DFT results

## substitutional Cu on Ni sites at the (111) twin boundary of MnP-type NiSi, one segregated atom for every 1.14 nm² of boundary
r2SCAN results
remark: not checked against measurements
segregation energy from a substitutional site in bulk NiSi (negative if bound) (most stable site): -0.54 eV